B2Ni4Y (P42/mnm, #136) / r2SCAN / mean atomic volume: 10.9 A^3/atom
Co2IrNi3 (Cmmm, #65) / r2SCAN / mean atomic volume: 11.4 A^3/atom